DFT results

- vacuum-separated Hf0.5Zr0.5O2 (100) slab containing 7 cation planes and constructed from the antipolar orthorhombic structure (space group Pbca), indices in the a, b, c = 10.0, 5.2, 5.1 Å setting, Hf/Zr alternating plane by plane, adsorbate-free: r2SCAN+rVV10 (remark: not checked against measurements) magnitude of the in-plane relative cation–anion displacement in the middle of the slab 0.022 Å, mid-film cation–anion polar displacement (out-of-plane magnitude) 0.004 Å
- a free-standing (100) film of 6 cation layers cut from antipolar orthorhombic (Pbca) ZrO2, indexed on a 10.1 × 5.3 × 5.1 Å cell, at -3% biaxial strain, bare: r2SCAN+rVV10 (remark: not checked against measurements) magnitude of the in-plane relative cation–anion displacement in the middle of the slab 0.086 Å, mid-film cation–anion polar displacement (out-of-plane magnitude) 0.000 Å